DFT results

* monoclinic Ag$_{2}$GeTe$_{3}$ (space group Cc, No. 9), electron carriers: r2SCAN+SOC (remark: The undoped crystal's own electrons and holes change the coefficient by 10 μV/K or more up to 10¹⁸ per cm³ at 300 K, up to 10¹⁹ at 600 K and up to 10²⁰ at 900 K, and the second set's often at heavier doping and lower temperature too. Those values hang on the gap, and on giving electrons and holes the same relaxation time. r2SCAN usually makes a gap too narrow. HSE06 gives these bands a gap of 0.27 eV) thermopower S with 1e+18 carriers/cm³ at 600 K -64 μV K⁻¹, thermopower S with 1e+19 carriers/cm³ at 600 K -146 μV K⁻¹, thermopower S with 1e+20 carriers/cm³ at 600 K -162 μV K⁻¹, thermopower S with 1e+21 carriers/cm³ at 600 K -64 μV K⁻¹
* monoclinic AgCuO$_{2}$ (silver copper oxide) (space group C2/m, No. 12), electron carriers: HSE06+SOC thermopower S with 1e+18 carriers/cm³ at 600 K -689 μV K⁻¹, thermopower S with 1e+19 carriers/cm³ at 600 K -540 μV K⁻¹, thermopower S with 1e+20 carriers/cm³ at 600 K -342 μV K⁻¹, thermopower S with 1e+21 carriers/cm³ at 600 K -150 μV K⁻¹
* orthorhombic BaZn$_{2}$(BO$_{3}$)$_{2}$ (space group P2$_{1}$2$_{1}$2$_{1}$, No. 19), positive charge carriers (holes): HSE06+SOC (remark: The holes are so heavy that they may hop rather than move in bands, which the calculation assumes) thermopower S with 1e+18 carriers/cm³ at 600 K 846 μV K⁻¹, thermopower S with 1e+19 carriers/cm³ at 600 K 648 μV K⁻¹, thermopower S with 1e+20 carriers/cm³ at 600 K 449 μV K⁻¹, thermopower S with 1e+21 carriers/cm³ at 600 K 248 μV K⁻¹
* N-Nb$_{2}$O$_{5}$, electron carriers: HSE06+SOC thermopower S with 1e+18 carriers/cm³ at 600 K -540 μV K⁻¹, thermopower S with 1e+19 carriers/cm³ at 600 K -343 μV K⁻¹, thermopower S with 1e+20 carriers/cm³ at 600 K -155 μV K⁻¹, thermopower S with 1e+21 carriers/cm³ at 600 K -28 μV K⁻¹
* monoclinic SbO(PO$_{4}$) (space group C2/c, No. 15), positive charge carriers (holes): r2SCAN+SOC thermopower S with 1e+18 carriers/cm³ at 600 K 820 μV K⁻¹, thermopower S with 1e+19 carriers/cm³ at 600 K 622 μV K⁻¹, thermopower S with 1e+20 carriers/cm³ at 600 K 424 μV K⁻¹, thermopower S with 1e+21 carriers/cm³ at 600 K 229 μV K⁻¹
* triclinic C$_{16}$H$_{20}$FeN$_{14}$S$_{2}$ (space group P$\bar{1}$, No. 2), positive charge carriers (holes): HSE06+SOC (remark: The holes are so heavy that they may hop rather than move in bands, which the calculation assumes) thermopower S with 1e+18 carriers/cm³ at 600 K 758 μV K⁻¹, thermopower S with 1e+19 carriers/cm³ at 600 K 559 μV K⁻¹, thermopower S with 1e+20 carriers/cm³ at 600 K 360 μV K⁻¹, thermopower S with 1e+21 carriers/cm³ at 600 K 156 μV K⁻¹
* half-Heusler NdPdBi, positive charge carriers (holes): r2SCAN+SOC (remark: The undoped crystal's own electrons and holes change the coefficient by 10 μV/K or more up to 10¹⁹ per cm³ at 300 K, up to 10¹⁹ at 600 K and up to 10²⁰ at 900 K, and the second set's often at heavier doping and lower temperature too. Those values, of which some even have their sign reversed, hang on the gap, and on giving electrons and holes the same relaxation time. In the DFT code and without spin-orbit coupling, HSE06 gives these bands a gap of 0.35 eV) thermopower S with 1e+18 carriers/cm³ at 600 K 2 μV K⁻¹, thermopower S with 1e+19 carriers/cm³ at 600 K 50 μV K⁻¹, thermopower S with 1e+20 carriers/cm³ at 600 K 114 μV K⁻¹
* C5H8LiNO4 (space group P1), holes: r2SCAN+SOC (remark: The holes are so heavy that they may hop rather than move in bands, which the calculation assumes) thermopower S with 1e+18 carriers/cm³ at 600 K 762 μV K⁻¹, thermopower S with 1e+19 carriers/cm³ at 600 K 564 μV K⁻¹, thermopower S with 1e+20 carriers/cm³ at 600 K 365 μV K⁻¹, thermopower S with 1e+21 carriers/cm³ at 600 K 166 μV K⁻¹
* tetragonal ordered Hg$_{0.5}$Cd$_{0.5}$Te (space group P$\bar{4}$m2, No. 115), electron carriers: HSE06+SOC thermopower S with 1e+18 carriers/cm³ at 600 K -210 μV K⁻¹, thermopower S with 1e+19 carriers/cm³ at 600 K -83 μV K⁻¹
* rhombohedral CuScTe$_{2}$ (copper scandium telluride) (space group R3m, No. 160), positive charge carriers (holes): HSE06+SOC thermopower S with 1e+18 carriers/cm³ at 600 K 231 μV K⁻¹, thermopower S with 1e+19 carriers/cm³ at 600 K 274 μV K⁻¹, thermopower S with 1e+20 carriers/cm³ at 600 K 115 μV K⁻¹
* double perovskite Ba$_{2}$YSbO$_{6}$ (space group Fm$\bar{3}$m, No. 225), electron carriers: HSE06+SOC thermopower S with 1e+18 carriers/cm³ at 600 K -474 μV K⁻¹, thermopower S with 1e+19 carriers/cm³ at 600 K -280 μV K⁻¹, thermopower S with 1e+20 carriers/cm³ at 600 K -129 μV K⁻¹, thermopower S with 1e+21 carriers/cm³ at 600 K -74 μV K⁻¹
* orthorhombic Li$_{3}$AuS$_{2}$ (lithium gold sulfide) (space group Ibam, No. 72), positive charge carriers (holes): r2SCAN+SOC thermopower S with 1e+18 carriers/cm³ at 600 K 598 μV K⁻¹, thermopower S with 1e+19 carriers/cm³ at 600 K 402 μV K⁻¹, thermopower S with 1e+20 carriers/cm³ at 600 K 223 μV K⁻¹, thermopower S with 1e+21 carriers/cm³ at 600 K 81 μV K⁻¹
* sanbornite (BaSi$_{2}$O$_{5}$), electron carriers: HSE06+SOC thermopower S with 1e+18 carriers/cm³ at 600 K -491 μV K⁻¹, thermopower S with 1e+19 carriers/cm³ at 600 K -296 μV K⁻¹, thermopower S with 1e+20 carriers/cm³ at 600 K -124 μV K⁻¹
* CrO3 (space group Ama2), holes: HSE06+SOC thermopower S with 1e+18 carriers/cm³ at 600 K 802 μV K⁻¹, thermopower S with 1e+19 carriers/cm³ at 600 K 603 μV K⁻¹, thermopower S with 1e+20 carriers/cm³ at 600 K 405 μV K⁻¹, thermopower S with 1e+21 carriers/cm³ at 600 K 209 μV K⁻¹
* c-Na$_{3}$SbS$_{4}$, positive charge carriers (holes): r2SCAN+SOC thermopower S with 1e+18 carriers/cm³ at 600 K 722 μV K⁻¹, thermopower S with 1e+19 carriers/cm³ at 600 K 524 μV K⁻¹, thermopower S with 1e+20 carriers/cm³ at 600 K 328 μV K⁻¹, thermopower S with 1e+21 carriers/cm³ at 600 K 149 μV K⁻¹
* orthorhombic Cu$_{2}$GeSe$_{3}$ (space group Imm2, No. 44), electron carriers: r2SCAN+SOC (remark: The undoped crystal's own electrons and holes change the coefficient by 10 μV/K or more up to 10²⁰ per cm³ at 300 K, up to 10²⁰ at 600 K and up to 10²¹ at 900 K, and the second set's often at heavier doping and lower temperature too. Those values, of which some even have their sign reversed, hang on the overlap, and on giving electrons and holes the same relaxation time. r2SCAN can close a real gap) thermopower S with 1e+18 carriers/cm³ at 600 K -8 μV K⁻¹, thermopower S with 1e+19 carriers/cm³ at 600 K -9 μV K⁻¹, thermopower S with 1e+20 carriers/cm³ at 600 K -17 μV K⁻¹, thermopower S with 1e+21 carriers/cm³ at 600 K -45 μV K⁻¹
* tetragonal Sr$_{2}$ScO$_{3}$F (space group P4/nmm, No. 129), electron carriers: r2SCAN+SOC thermopower S with 1e+18 carriers/cm³ at 600 K -493 μV K⁻¹, thermopower S with 1e+19 carriers/cm³ at 600 K -297 μV K⁻¹, thermopower S with 1e+20 carriers/cm³ at 600 K -121 μV K⁻¹
* tetragonal Ca$_{4}$AsPO (space group I4mm, No. 107), electron carriers: r2SCAN+SOC thermopower S with 1e+18 carriers/cm³ at 600 K -463 μV K⁻¹, thermopower S with 1e+19 carriers/cm³ at 600 K -270 μV K⁻¹, thermopower S with 1e+20 carriers/cm³ at 600 K -107 μV K⁻¹
* triclinic Al$_{17}$O$_{21}$N$_{3}$ (space group P1, No. 1), electron carriers: r2SCAN+SOC thermopower S with 1e+18 carriers/cm³ at 600 K -463 μV K⁻¹, thermopower S with 1e+19 carriers/cm³ at 600 K -268 μV K⁻¹, thermopower S with 1e+20 carriers/cm³ at 600 K -103 μV K⁻¹
* gunningite (ZnSO$_{4}$·H$_{2}$O), positive charge carriers (holes): r2SCAN+SOC thermopower S with 1e+18 carriers/cm³ at 600 K 732 μV K⁻¹, thermopower S with 1e+19 carriers/cm³ at 600 K 533 μV K⁻¹, thermopower S with 1e+20 carriers/cm³ at 600 K 337 μV K⁻¹, thermopower S with 1e+21 carriers/cm³ at 600 K 155 μV K⁻¹
* orthorhombic ordered GeSe$_{0.5}$S$_{0.5}$ (space group Pmc2$_{1}$, No. 26), electron carriers: HSE06+SOC thermopower S with 1e+18 carriers/cm³ at 600 K -659 μV K⁻¹, thermopower S with 1e+19 carriers/cm³ at 600 K -461 μV K⁻¹, thermopower S with 1e+20 carriers/cm³ at 600 K -266 μV K⁻¹, thermopower S with 1e+21 carriers/cm³ at 600 K -96 μV K⁻¹
* orthorhombic CuAlSnS$_{4}$ (copper aluminum tin sulfide) (space group Imma, No. 74), electron carriers: r2SCAN+SOC (remark: The undoped crystal's own electrons and holes change the coefficient by 10 μV/K or more up to 10¹⁹ per cm³ at 900 K, and the second set's often at heavier doping and lower temperature too. Those values hang on the gap, and on giving electrons and holes the same relaxation time. r2SCAN usually makes a gap too narrow. HSE06 gives these bands a gap of 1.46 eV) thermopower S with 1e+18 carriers/cm³ at 600 K -595 μV K⁻¹, thermopower S with 1e+19 carriers/cm³ at 600 K -404 μV K⁻¹, thermopower S with 1e+20 carriers/cm³ at 600 K -210 μV K⁻¹, thermopower S with 1e+21 carriers/cm³ at 600 K -60 μV K⁻¹
* rhombohedral GeAs$_{2}$Se$_{4}$ (space group R$\bar{3}$m, No. 166), positive charge carriers (holes): HSE06+SOC thermopower S with 1e+18 carriers/cm³ at 600 K 673 μV K⁻¹, thermopower S with 1e+19 carriers/cm³ at 600 K 480 μV K⁻¹, thermopower S with 1e+20 carriers/cm³ at 600 K 285 μV K⁻¹, thermopower S with 1e+21 carriers/cm³ at 600 K 110 μV K⁻¹
* HfSiO4 (space group I41/amd), holes: HSE06+SOC thermopower S with 1e+18 carriers/cm³ at 600 K 753 μV K⁻¹, thermopower S with 1e+19 carriers/cm³ at 600 K 555 μV K⁻¹, thermopower S with 1e+20 carriers/cm³ at 600 K 360 μV K⁻¹, thermopower S with 1e+21 carriers/cm³ at 600 K 189 μV K⁻¹